Computed values

We ran DFT (r2SCAN) on FeNi<sub>5</sub> (Cmmm, orthorhombic) (lattice fixed to that of PdNi<sub>5</sub>) and found that its computed band-gap energy is 0.0 eV.
When BaInGa<sub>3</sub> (I-4m2, tetragonal) ((001)-plane biaxial strain: +3%, cell clamped out of plane) is calculated with hybrid DFT (HSE06), the computed band-gap energy is 0.0 eV.
When TiNi<sub>5</sub>Al<sub>4</sub> (P4/mmm, tetragonal) is calculated with HISS+SOC, the computed band-gap energy is 0.0 eV.
When HfGe<sub>3</sub>Zr<sub>4</sub>N<sub>2</sub> (Fmmm, orthorhombic) is calculated with HSE03, the computed band-gap energy is 0.0 eV.